DFT results

1. calcium boride (CaB6) in Pm-3m, (1 1 0) surface, 11.7 Å thick film: LDA (remark: doubtful: it includes the strain energy of another functional's geometry) surface energy γ 3.22 J m-2
2. ordered In0.2Ga0.8P(11-20) in R3m, 3.9 Å thick film: LAK conduction band minimum below the vacuum level 3.61 eV
3. SbGaSe2S, sheet: HSE06@PBE (remark: doubtful) conduction band minimum below the vacuum level 4.64 eV
4. yttrium selenide (YSe) in I4/mmm, Cl incorporated on the Se sublattice (Cl(Se)), -2.4% biaxial strain in the (001) plane, 1/16 doping: r2SCAN (remark: doubtful: it includes the strain energy of another functional's geometry) substitution energy 1.33 eV